Calculated properties

Compound, Functional, Remark, Static dielectric constant ε⊥ of the film perpendicular to its plane
Fm-3m MgO(100) on Fm-3m Au(100), r2SCAN+rVV10, this method missed its lab check, 9.78